First-principles data

Formula; Symmetry; Case; Functional; Result
silver hexafluorotantalate (AgTaF6); P4_2/mcm; (1 0 2)-oriented surface; r²SCAN; ionization potential (IP) 8.0 eV
AlBe2NaO4; R-3m; V_O×, in the oxygen-rich limit; r²SCAN; E_form 7.5 eV